Computed values

Cs₃Sc₈S₁₂ (space group P2/m) / r2SCAN+rVV10 / volume 23 Å3/atom
Nd₆Y₆B₅I₄₉ (space group C2) / DFT-r2SCAN / formation energy per atom -1.2 eV/atom
Zr₅Ir₃Au₇ (112) (space group I4mm) / DFT-r2SCAN / specific surface energy 1.4 J/m2
HfWC2 (space group P63/mmc) / the RPA on the rivals' mixture (on r2SCAN's orbitals) / E_RPA(compound) − E_RPA(competing phases) 45 meV/atom